Relaxed structures from a DFT study of Ta on Fe's site at the 1/2⟨111⟩ screw dislocation in Fe (Im-3m)

They can include metastable forms and reference structures, such as a clean host or a free molecule. Learned potentials proposed many of the starting structures, and made any amorphous part.

The defect in the dipole's cell (Fe404Ta, net moment 919 μB), relaxed in RPBE with the first 222 atoms held:
405
Lattice="17.6012 -18.291 1.1845 17.6012 18.291 -1.1845 0 0 7.4357" pbc="T T T"
Fe 18.175 15.226 -0.95
Fe 13.5 7.113 -0.365
Fe 24.058 9.144 -0.445
Fe 13.5 11.173 -0.357
Fe 20.51 7.128 -0.298
Fe 16.994 9.142 -0.29
Fe 20.509 11.158 -0.287
Fe 20.508 3.084 -0.184
Fe 16.999 5.085 -0.235
Fe 16.999 13.2 -0.214
Fe 17.034 1.014 -0.053
Fe 20.507 15.203 -0.15
Fe 17.035 17.276 -0.006
Fe 26.432 1.082 0.217
Fe 8.832 3.096 0.226
Fe 26.433 5.116 0.225
Fe 4.082 -1.06 0.307
Fe 10.033 -3.1 0.448
Fe 32.308 -0.995 0.351
Fe 22.871 7.132 0.449
Fe 12.335 9.144 0.402
Fe 12.337 5.082 0.456
Fe 15.829 7.112 0.529
Fe 19.336 9.142 0.537
Fe 15.829 11.173 0.539
Fe 22.871 11.155 0.459
Fe 7.635 1 0.646
Fe 28.854 1.088 0.607
Fe 22.853 3.106 0.568
Fe 19.336 5.101 0.588
Fe 19.335 13.184 0.61
Fe 27.606 -5.108 0.683
Fe 15.845 3.043 0.66
Fe 15.845 15.245 0.694
Fe 6.449 -5.12 0.797
Fe 12.371 0.982 0.752
Fe 19.359 1.037 0.76
Fe 31.115 -3.038 0.999
Fe 6.41 -1.088 1.049
Fe 27.629 -0.999 1.012
Fe 25.244 7.131 1.139
Fe 25.231 3.1 1.208
Fe 11.17 7.123 1.181
Fe 11.17 11.165 1.188
Fe 11.175 3.049 1.299
Fe 14.663 9.142 1.315
Fe 21.691 9.143 1.312
Fe 8.831 -5.116 1.43
Fe 26.432 -3.096 1.431
Fe 8.832 -1.082 1.44
Fe 14.667 5.076 1.375
Fe 21.683 5.117 1.364
Fe 18.164 7.119 1.379
Fe 18.164 11.166 1.39
Fe 14.668 13.21 1.395
Fe 21.682 13.169 1.386
Fe 18.175 3.062 1.495
Fe 18.175 15.226 1.529
Fe 14.706 0.994 1.598
Fe 21.685 1.059 1.555
Fe 29.938 -5.086 1.658
Fe 27.635 3.101 1.712
Fe 5.251 -3.109 1.784
Fe 11.251 -1.086 1.834
Fe 25.239 -0.997 1.869
Fe 1.757 -1.038 1.991
Fe 29.975 -0.982 1.985
Fe 10.005 5.107 1.962
Fe 24.058 9.144 2.033
Fe 24.051 5.118 2.071
Fe 13.5 7.113 2.113
Fe 13.5 11.173 2.122
Fe 16.999 5.085 2.244
Fe 20.51 7.128 2.181
Fe 16.994 9.142 2.188
Fe 20.509 11.158 2.192
Fe 7.643 -7.132 2.333
Fe 10.025 0.998 2.265
Fe 24.014 1.086 2.3
Fe 13.513 3.035 2.261
Fe 20.508 3.084 2.294
Fe 16.999 13.2 2.265
Fe 20.507 15.203 2.328
Fe 7.629 -3.101 2.423
Fe 17.034 1.014 2.425
Fe 28.777 -3.052 2.51
Fe 17.035 17.276 2.473
Fe 26.433 1.082 2.696
Fe 8.832 3.096 2.705
Fe 26.433 5.116 2.704
Fe 4.082 -1.06 2.785
Fe 32.308 -0.995 2.83
Fe 10.033 -3.1 2.927
Fe 12.337 5.082 2.934
Fe 22.871 7.132 2.927
Fe 12.335 9.143 2.881
Fe 22.871 11.155 2.938
Fe 22.853 3.106 3.046
Fe 15.829 7.112 3.008
Fe 19.336 9.142 3.016
Fe 15.829 11.173 3.018
Fe 7.635 1 3.124
Fe 28.854 1.088 3.085
Fe 15.845 3.043 3.138
Fe 19.336 5.101 3.067
Fe 19.335 13.184 3.089
Fe 27.606 -5.108 3.161
Fe 12.371 0.982 3.231
Fe 19.359 1.037 3.239
Fe 15.845 15.245 3.172
Fe 6.449 -5.12 3.276
Fe 31.115 -3.038 3.477
Fe 6.41 -1.088 3.527
Fe 27.629 -1 3.49
Fe 25.244 7.131 3.617
Fe 25.231 3.1 3.686
Fe 11.17 7.123 3.659
Fe 11.17 11.165 3.667
Fe 11.175 3.049 3.777
Fe 21.683 5.117 3.843
Fe 14.663 9.142 3.793
Fe 21.691 9.143 3.791
Fe 8.831 -5.116 3.909
Fe 26.432 -3.096 3.909
Fe 8.831 -1.082 3.919
Fe 14.667 5.076 3.853
Fe 18.164 7.119 3.858
Fe 18.164 11.166 3.868
Fe 14.668 13.21 3.874
Fe 21.682 13.169 3.865
Fe 21.686 1.059 4.034
Fe 18.175 3.062 3.973
Fe 18.175 15.226 4.007
Fe 29.938 -5.086 4.137
Fe 14.706 0.994 4.076
Fe 27.635 3.101 4.191
Fe 5.251 -3.109 4.263
Fe 11.251 -1.086 4.313
Fe 25.239 -0.998 4.348
Fe 10.005 5.107 4.44
Fe 1.757 -1.038 4.47
Fe 29.975 -0.982 4.463
Fe 24.051 5.118 4.549
Fe 24.058 9.144 4.512
Fe 13.5 7.113 4.592
Fe 13.5 11.173 4.6
Fe 10.025 0.998 4.744
Fe 13.513 3.035 4.74
Fe 16.999 5.085 4.722
Fe 20.51 7.128 4.66
Fe 16.994 9.142 4.667
Fe 20.509 11.158 4.67
Fe 16.999 13.2 4.744
Fe 7.643 -7.132 4.812
Fe 24.013 1.085 4.779
Fe 20.508 3.084 4.773
Fe 20.507 15.203 4.807
Fe 7.629 -3.101 4.901
Fe 17.034 1.014 4.904
Fe 28.777 -3.052 4.988
Fe 17.035 17.276 4.952
Fe 26.432 1.082 5.174
Fe 8.832 3.096 5.183
Fe 26.433 5.116 5.183
Fe 4.082 -1.06 5.263
Fe 32.308 -0.995 5.308
Fe 10.033 -3.1 5.405
Fe 12.337 5.082 5.413
Fe 22.871 7.132 5.406
Fe 12.335 9.144 5.36
Fe 22.871 11.155 5.416
Fe 22.853 3.106 5.525
Fe 19.336 5.101 5.546
Fe 15.829 7.112 5.486
Fe 19.336 9.142 5.494
Fe 15.829 11.173 5.496
Fe 27.606 -5.108 5.639
Fe 7.635 1 5.603
Fe 28.854 1.088 5.564
Fe 15.845 3.043 5.617
Fe 19.335 13.184 5.568
Fe 12.371 0.982 5.71
Fe 19.359 1.037 5.717
Fe 15.845 15.244 5.651
Fe 6.449 -5.12 5.755
Fe 31.115 -3.038 5.956
Fe 6.41 -1.088 6.005
Fe 27.629 -1 5.968
Fe 11.17 7.123 6.138
Fe 25.244 7.131 6.096
Fe 11.17 11.165 6.146
Fe 25.231 3.1 6.165
Fe 11.175 3.049 6.256
Fe 14.667 5.076 6.332
Fe 21.683 5.117 6.322
Fe 18.164 7.119 6.337
Fe 14.663 9.142 6.272
Fe 21.691 9.143 6.27
Fe 18.164 11.166 6.347
Fe 21.682 13.169 6.343
Fe 8.831 -5.116 6.387
Fe 26.432 -3.095 6.388
Fe 8.831 -1.082 6.398
Fe 14.668 13.21 6.353
Fe 21.685 1.059 6.513
Fe 18.175 3.062 6.452
Fe 29.938 -5.086 6.615
Fe 14.706 0.994 6.555
Fe 5.251 -3.109 6.742
Fe 27.635 3.101 6.669
Fe 11.251 -1.086 6.792
Fe 25.239 -0.997 6.826
Fe 1.757 -1.038 6.949
Fe 29.975 -0.982 6.942
Fe 10.005 5.107 6.919
Fe 24.051 5.118 7.028
Fe 10.025 0.998 7.223
Fe 13.513 3.035 7.219
Fe 7.643 -7.132 7.291
Fe 24.013 1.086 7.258
Fe 7.629 -3.101 7.38
Fe 28.777 -3.052 7.467
Fe 10.005 9.145 -0.531
Fe 30.012 3.107 -0.128
Fe 5.335 5.08 -0.002
Fe 13.577 -1.056 0.103
Fe 8.836 7.13 0.234
Fe 24.093 -3.044 0.356
Fe 10.015 -7.13 0.516
Fe 24.103 -7.12 0.477
Fe 4.153 3.031 0.653
Fe 15.904 -1.034 0.897
Fe 22.895 -0.978 0.902
Fe 28.812 5.118 0.859
Fe 15.924 -13.194 1.046
Fe 19.421 -3.031 0.993
Fe 7.662 5.107 0.975
Fe 19.468 -11.23 1.095
Fe 15.865 -9.142 1.098
Fe 19.47 -7.052 1.105
Fe 15.923 -5.09 1.068
Fe 12.409 -3.103 1.089
Fe 12.383 -11.159 1.195
Fe 12.383 -7.128 1.206
Fe 22.937 -5.075 1.199
Fe 22.944 -9.143 1.257
Fe 2.957 0.992 1.303
Fe 8.828 -9.145 1.419
Fe 26.437 -7.129 1.426
Fe 31.18 1.057 1.35
Fe 6.49 3.05 1.624
Fe 18.23 -17.28 1.66
Fe 18.23 -1.009 1.708
Fe 14.753 -15.21 1.808
Fe 14.752 -3.077 1.842
Fe 27.619 7.132 1.8
Fe 18.266 -13.218 1.867
Fe 14.741 -11.166 1.942
Ta 18.273 -9.141 1.945
Fe 18.266 -5.066 1.889
Fe 21.755 -3.027 1.869
Fe 10.005 9.145 1.948
Fe 21.78 -11.181 2.014
Fe 14.74 -7.118 1.953
Fe 21.78 -7.104 2.022
Fe 11.199 -9.144 2.099
Fe 11.209 -5.116 2.064
Fe 5.291 0.98 2.148
Fe 33.506 1.034 2.144
Fe 25.272 -9.144 2.193
Fe 25.263 -5.104 2.174
Fe 30.01 3.106 2.351
Fe 20.56 -0.99 2.535
Fe 5.332 5.081 2.476
Fe 17.087 -15.237 2.605
Fe 17.087 -3.05 2.639
Fe 13.576 -1.055 2.581
Fe 13.574 -13.176 2.749
Fe 20.604 -13.221 2.736
Fe 8.837 7.129 2.713
Fe 17.069 -11.224 2.763
Fe 13.563 -9.143 2.82
Fe 20.668 -9.142 2.845
Fe 17.069 -7.06 2.773
Fe 13.573 -5.11 2.771
Fe 20.604 -5.064 2.756
Fe 24.092 -3.045 2.834
Fe 24.105 -11.169 2.949
Fe 10.017 -7.13 2.995
Fe 24.105 -7.119 2.957
Fe 4.153 3.032 3.132
Fe 28.813 5.119 3.337
Fe 19.421 -15.252 3.438
Fe 15.904 -1.032 3.375
Fe 22.895 -0.979 3.38
Fe 15.915 -13.21 3.531
Fe 19.421 -3.035 3.472
Fe 7.661 5.107 3.453
Fe 19.446 -11.188 3.598
Fe 15.912 -9.142 3.6
Fe 19.446 -7.094 3.608
Fe 15.914 -5.075 3.553
Fe 12.407 -3.102 3.568
Fe 12.388 -11.157 3.674
Fe 22.957 -9.143 3.743
Fe 12.387 -7.129 3.684
Fe 22.934 -5.076 3.678
Fe 2.958 0.992 3.781
Fe 31.18 1.056 3.829
Fe 8.829 -9.145 3.898
Fe 26.438 -7.129 3.904
Fe 18.23 -17.279 4.139
Fe 6.49 3.049 4.102
Fe 18.23 -1.01 4.187
Fe 14.749 -15.218 4.289
Fe 18.266 -13.212 4.347
Fe 14.747 -3.069 4.323
Fe 21.755 -3.028 4.347
Fe 27.618 7.131 4.278
Fe 14.747 -11.163 4.421
Fe 14.746 -7.121 4.432
Fe 18.267 -5.073 4.369
Fe 10.006 9.145 4.427
Fe 21.776 -11.179 4.494
Fe 18.274 -9.142 4.468
Fe 21.777 -7.106 4.502
Fe 11.211 -5.116 4.543
Fe 11.2 -9.144 4.577
Fe 5.292 0.979 4.626
Fe 33.506 1.034 4.623
Fe 25.279 -9.144 4.675
Fe 25.262 -5.105 4.653
Fe 30.011 3.106 4.83
Fe 20.56 -0.99 5.014
Fe 5.333 5.08 4.954
Fe 17.086 -15.234 5.084
Fe 17.086 -3.053 5.118
Fe 13.576 -1.054 5.06
Fe 13.578 -13.175 5.228
Fe 20.603 -13.219 5.212
Fe 17.097 -11.176 5.226
Fe 17.096 -7.108 5.236
Fe 13.576 -5.111 5.249
Fe 20.604 -5.066 5.232
Fe 8.837 7.13 5.192
Fe 13.565 -9.143 5.295
Fe 20.618 -9.142 5.305
Fe 24.093 -3.045 5.312
Fe 24.104 -11.167 5.427
Fe 24.104 -7.121 5.435
Fe 10.016 -7.13 5.473
Fe 4.156 3.025 5.608
Fe 28.813 5.119 5.815
Fe 19.422 -15.252 5.916
Fe 15.903 -1.032 5.855
Fe 22.895 -0.978 5.858
Fe 7.662 5.107 5.931
Fe 15.925 -13.193 6.006
Fe 15.924 -5.092 6.028
Fe 12.408 -3.103 6.047
Fe 19.422 -3.035 5.95
Fe 19.444 -11.183 6.069
Fe 15.918 -9.142 6.071
Fe 19.444 -7.1 6.079
Fe 12.387 -11.157 6.152
Fe 22.943 -9.143 6.217
Fe 12.386 -7.13 6.163
Fe 22.935 -5.075 6.156
Fe 2.957 0.99 6.26
Fe 31.181 1.058 6.308
Fe 8.827 -9.145 6.376
Fe 26.438 -7.129 6.383
Fe 18.23 -17.279 6.617
Fe 6.49 3.049 6.581
Fe 18.23 -1.011 6.665
Fe 14.754 -15.209 6.765
Fe 18.267 -13.211 6.823
Fe 18.267 -5.073 6.844
Fe 14.753 -3.078 6.799
Fe 21.759 -3.021 6.824
Fe 27.617 7.131 6.757
Fe 14.747 -11.163 6.898
Fe 18.272 -9.141 6.857
Fe 14.746 -7.122 6.908
Fe 21.777 -11.179 6.969
Fe 21.777 -7.105 6.977
Fe 11.211 -5.116 7.021
Fe 11.19 -9.144 7.054
Fe 25.263 -5.104 7.131
Fe 5.291 0.979 7.106
Fe 33.506 1.035 7.101
Fe 25.272 -9.144 7.151
Fe 20.56 -0.989 7.492
Fe 17.088 -15.233 7.562
Fe 17.088 -3.054 7.596
Fe 13.578 -13.174 7.706
Fe 20.611 -13.233 7.687
Fe 17.093 -11.18 7.696
Fe 17.093 -7.104 7.706
Fe 13.576 -5.113 7.727
Fe 20.612 -5.052 7.707
Fe 13.546 -9.143 7.771
Fe 20.625 -9.142 7.773
Fe 24.103 -11.167 7.905
Fe 19.421 -15.255 8.394

The defect in the perfect supercell (Fe215Ta, net moment 477.7 μB), relaxed in RPBE with the first 36 atoms held:
216
Lattice="18.6945 0 -0.8262 10.5157 18.2137 0 0 0 7.4357" pbc="T T T"
Fe 7.01 8.095 0
Fe 10.516 10.119 0
Fe 21.031 12.142 0
Fe 17.526 14.166 0
Fe 9.347 8.095 0.826
Fe 5.842 10.119 0.826
Fe 16.358 12.142 0.826
Fe 19.863 14.166 0.826
Fe 8.179 6.071 1.652
Fe 8.179 10.119 1.652
Fe 18.695 12.142 1.652
Fe 18.695 16.19 1.652
Fe 7.01 8.095 2.479
Fe 10.516 10.119 2.479
Fe 21.031 12.142 2.479
Fe 17.526 14.166 2.479
Fe 9.347 8.095 3.305
Fe 5.842 10.119 3.305
Fe 16.358 12.142 3.305
Fe 19.863 14.166 3.305
Fe 8.179 6.071 4.131
Fe 8.179 10.119 4.131
Fe 18.695 12.142 4.131
Fe 18.695 16.19 4.131
Fe 7.01 8.095 4.957
Fe 10.516 10.119 4.957
Fe 21.031 12.142 4.957
Fe 17.526 14.166 4.957
Fe 9.347 8.095 5.783
Fe 5.842 10.119 5.783
Fe 16.358 12.142 5.783
Fe 19.863 14.166 5.783
Fe 8.179 6.071 6.61
Fe 8.179 10.119 6.61
Fe 18.695 12.142 6.61
Fe 18.695 16.19 6.61
Fe 7.013 -0.001 0.001
Fe 3.516 2.024 0.002
Fe 10.51 2.024 -0.002
Ta 17.526 2.024 0
Fe 7.013 4.048 0.001
Fe 14.007 4.056 0
Fe 10.512 6.074 0
Fe 17.526 6.088 0
Fe 14.017 8.101 0.003
Fe 21.035 8.101 -0.003
Fe 17.526 10.123 0
Fe 7.009 12.139 0.001
Fe 14.023 12.14 -0.001
Fe 10.517 14.156 -0.001
Fe 24.533 14.16 0.003
Fe 14.029 16.183 -0.001
Fe 21.028 16.187 0
Fe 24.522 18.205 0
Fe 9.346 -0.001 0.825
Fe 5.848 2.024 0.828
Fe 12.842 2.024 0.825
Fe 9.346 4.048 0.825
Fe 2.351 4.056 0.826
Fe 16.325 4.105 0.847
Fe 5.846 6.074 0.826
Fe 12.844 6.078 0.828
Fe 19.869 6.082 0.824
Fe 16.356 8.105 0.828
Fe 12.851 10.121 0.827
Fe 19.864 10.122 0.825
Fe 9.347 12.138 0.826
Fe 23.366 12.139 0.827
Fe 12.856 14.16 0.824
Fe 9.347 16.173 0.826
Fe 16.361 16.188 0.826
Fe 23.36 16.183 0.827
Fe 12.867 18.205 0.826
Fe 26.841 18.157 0.847
Fe 1.233 2.024 1.674
Fe 8.181 2.024 1.652
Fe 15.172 2.024 1.657
Fe 4.683 4.051 1.654
Fe 11.678 4.05 1.652
Fe 18.703 4.064 1.657
Fe 15.175 6.096 1.661
Fe 4.676 8.098 1.651
Fe 11.68 8.099 1.654
Fe 18.696 8.102 1.652
Fe 15.189 10.123 1.653
Fe 22.2 10.12 1.652
Fe 11.685 12.14 1.652
Fe 8.177 14.155 1.654
Fe 15.192 14.163 1.651
Fe 22.196 14.162 1.654
Fe 11.69 16.18 1.651
Fe 25.691 16.166 1.661
Fe 15.199 18.21 1.654
Fe 22.194 18.211 1.652
Fe 7.014 -0.002 2.479
Fe 3.533 2.024 2.487
Fe 10.511 2.024 2.476
Fe 17.526 2.024 2.523
Fe 7.014 4.049 2.479
Fe 14.012 4.053 2.48
Fe 3.511 6.076 2.478
Fe 10.513 6.073 2.479
Fe 17.526 6.083 2.48
Fe 14.013 8.108 2.484
Fe 21.035 8.101 2.476
Fe 17.526 10.122 2.479
Fe 7.009 12.137 2.48
Fe 14.022 12.141 2.478
Fe 10.517 14.159 2.478
Fe 24.529 14.152 2.483
Fe 14.027 16.185 2.478
Fe 21.029 16.188 2.479
Fe 10.525 18.198 2.482
Fe 24.527 18.208 2.48
Fe 9.345 -0.001 3.304
Fe 5.856 2.024 3.309
Fe 12.843 2.024 3.3
Fe 9.345 4.049 3.304
Fe 2.347 4.053 3.306
Fe 16.351 4.059 3.31
Fe 5.845 6.073 3.305
Fe 12.847 6.077 3.306
Fe 19.868 6.081 3.3
Fe 16.356 8.103 3.306
Fe 12.851 10.121 3.306
Fe 19.864 10.123 3.303
Fe 9.347 12.139 3.305
Fe 23.366 12.139 3.306
Fe 12.856 14.161 3.302
Fe 9.347 16.178 3.306
Fe 16.361 16.188 3.305
Fe 23.363 16.183 3.306
Fe 12.862 18.208 3.306
Fe 26.867 18.203 3.309
Fe 1.181 2.024 4.135
Fe 8.179 2.024 4.131
Fe 15.177 2.023 4.127
Fe 4.681 4.05 4.132
Fe 11.677 4.05 4.13
Fe 18.701 4.059 4.127
Fe 15.184 6.08 4.136
Fe 4.677 8.098 4.129
Fe 11.681 8.098 4.133
Fe 18.697 8.103 4.13
Fe 15.188 10.122 4.132
Fe 22.202 10.122 4.13
Fe 11.685 12.139 4.13
Fe 8.177 14.158 4.132
Fe 15.193 14.163 4.129
Fe 22.197 14.163 4.133
Fe 11.69 16.181 4.126
Fe 25.7 16.181 4.135
Fe 15.197 18.211 4.132
Fe 22.193 18.211 4.13
Fe 17.526 2.023 4.913
Fe 7.014 -0.001 4.958
Fe 3.515 2.023 4.962
Fe 10.502 2.024 4.952
Fe 7.013 4.048 4.958
Fe 14.011 4.053 4.956
Fe 3.511 6.077 4.956
Fe 10.513 6.073 4.957
Fe 17.526 6.083 4.956
Fe 14.018 8.101 4.96
Fe 21.039 8.108 4.952
Fe 17.526 10.122 4.957
Fe 7.009 12.138 4.959
Fe 14.023 12.14 4.956
Fe 10.518 14.158 4.956
Fe 24.533 14.16 4.96
Fe 14.027 16.184 4.956
Fe 21.029 16.188 4.957
Fe 10.522 18.202 4.952
Fe 24.527 18.208 4.955
Fe 9.345 -0.002 5.783
Fe 5.847 2.024 5.786
Fe 12.826 2.024 5.775
Fe 9.344 4.049 5.783
Fe 2.346 4.053 5.782
Fe 16.349 4.063 5.779
Fe 5.845 6.073 5.783
Fe 12.847 6.076 5.784
Fe 19.877 6.095 5.775
Fe 16.357 8.102 5.784
Fe 12.852 10.12 5.784
Fe 19.864 10.123 5.782
Fe 9.347 12.139 5.783
Fe 23.367 12.141 5.784
Fe 12.86 14.153 5.778
Fe 9.348 16.178 5.782
Fe 16.361 16.188 5.783
Fe 23.363 16.185 5.784
Fe 12.862 18.208 5.782
Fe 26.865 18.197 5.779
Fe 1.187 2.023 6.605
Fe 8.178 2.024 6.609
Fe 15.125 2.024 6.588
Fe 4.68 4.05 6.61
Fe 11.675 4.051 6.608
Fe 18.727 4.104 6.589
Fe 15.184 6.081 6.611
Fe 4.677 8.099 6.608
Fe 11.682 8.098 6.611
Fe 18.696 8.106 6.608
Fe 15.189 10.121 6.61
Fe 22.201 10.122 6.609
Fe 11.685 12.138 6.609
Fe 8.178 14.159 6.61
Fe 15.193 14.162 6.608
Fe 22.197 14.163 6.611
Fe 11.698 16.165 6.601
Fe 25.699 16.179 6.611
Fe 15.196 18.211 6.61
Fe 22.191 18.21 6.608
Fe 3.514 6.078 7.434
Fe 10.549 18.156 7.414
